Computed values

formula, space group, functional, remark, result
B₃K₂O₈Sb, P2₁/c, r2SCAN shifted to the HSE06 gap, -, principal refractive index at 589 nm (axis inclined 3° to c) 1.62; refractive index for 589 nm light polarised parallel to the b-axis 1.64; refractive index at 589 nm nearly normal to the bc plane 1.67
Pd9In2Sb, P4/mmm, r2SCAN meta-GGA, -, bulk elastic modulus 162 GPa
Ca[B(OH)4]2, P-1, r2SCAN+rVV10, -, V/N 7 Å3/atom
BaIr₂Sn₂, I4/mmm, HSE06 hybrid DFT, -, theoretical energy band gap 0.0 eV
Al₂CFe₂Y₂, C2/m, r2SCAN meta-GGA, -, formation energy from the elements -0.3 eV atom⁻¹
AgF₆Sn, P-1, r2SCAN meta-GGA, -, conduction-band effective mass along a 7.6 m₀
AuGe₃La, I4mm, r2SCAN meta-GGA, elastically unstable, density 8.63 g/cm3
Ga₃In₄Zn, C2/m, r2SCAN meta-GGA, -, Zn-3d N(EF) per eV per Zn atom 0.012; In-5s N(EF) per eV per In atom 0.11; In-5p N(EF) per eV per In atom 0.31; Ga-4s N(EF) per eV per Ga atom 0.098; Ga-4p N(EF) per eV per Ga atom 0.29
gypsum (CaSO₄·2H₂O), -, HSE06 hybrid DFT, -, theoretical Eg (direct) 7.90 eV; theoretical electronic band gap Eg with SOC included 7.89 eV
AlNiRuV, F-43m, r2SCAN meta-GGA, -, formation energy from the elements -0.5 eV atom⁻¹
CaLaO₄Sr₂, P2/m, r2SCAN meta-GGA, -, L* value 22; CIELAB a* 28; color parameter b* -2; colour coordinate C* (CIELAB) 28
Cs₃F₉K₂Y, P-3m1, r2SCAN meta-GGA, -, n(F 2p) per atom summed over filled states 5.7; normalized first moment of the occupied F 2p projected density of states about EF -0.86 eV
Al₁₆La₂Ni₉, Immm, r2SCAN meta-GGA, -, real part of the dielectric function at 633 nm 1.3; absorptive part ε2 of the complex permittivity for 633 nm light 19
Ba₂Cu₃O₆Sc, P4/mmm, r2SCAN+U, -, energy above the ground-state hull 64 meV/atom; density 5.90 g/cm3
Be₂O₆PaRb₃, P-3m1, r2SCAN meta-GGA, -, m*_DOS (electrons) 1.7 m₀; effective conduction band density of states (300 K) 5.5e+19 cm⁻³; splitting between the lowest and second-lowest conduction bands 0.17 eV; hole effective mass mp* 3.4 m₀; hole density-of-states effective mass 5.1 m₀; effective valence band density of states (300 K) 2.9e+20 cm⁻³
AtFeO₆Ra, P312, r2SCAN+U, -, V/N 17 Å3/atom